DFT results

At the DD-PBE0 level, tetragonal Li2TlAlSe4 (I-4, tetragonal) ((001)-plane biaxial strain: -2%) shows a computed lowest direct bandgap of 2.488 eV.

According to DFT-LDA, cubic ScRhFeCd (F-43m, cubic) has a lowest optical-branch frequency at the BZ center (negative for an imaginary mode) of 145.8 1/cm.